Compound; Symmetry; System; Theory; Remark; Hole mass (harmonic mean over directions) [m_e]
Pb3Sb2O8; No. 12; +3% (001) biaxial strain, out-of-plane dimension fixed; rev-vdW-DF2; doubtful; 1.553
C50H48N6S2; No. 2; -; HSE06+D3(BJ); doubtful; 2.345
K3AsP2; No. 15; -; DFT (LDA); doubtful; 2.536
SiS2; C2/m; -; DFT-r2SCAN; doubtful: it relaxed to a cell whose proportions differ from the given one's by over 8%; 1.433